Simulation summary

crystal; space group; system; method; remark; substitution energy [eV]
chalcopyrite CdSnP2; I-42d; Hg substituting for Cd, 1 in 8; optB88-vdW; doubtful: it includes the strain energy of another functional's geometry; 0.68